Calculated properties

formula, space group, method, result
La3PaS7, Cmcm, r2SCAN+rVV10, n(La 5d) per atom summed over filled states 1.7; n(La 4f) per atom summed over filled states 0.2; band center ε_4f − E_VBM of occupied La states -1.26 eV; n(Pa 6d) per atom summed over filled states 2.7; n(Pa 5f) per atom summed over filled states 1.7; band center ε_5f − E_VBM of occupied Pa states -1.54 eV
Sc4Ru2CuGa, "R-3m, no. 166", DFT-r2SCAN, n(Sc 3d) per atom summed over filled states 1.8; Sc 3d-band center vs. EF (occupied states) -2.05 eV; n(Ru 4d) per atom summed over filled states 7.5; Ru 4d-band center vs. EF (occupied states) -2.08 eV; n(Cu 3d) per atom summed over filled states 9.7; Cu 3d-band center vs. EF (occupied states) -3.42 eV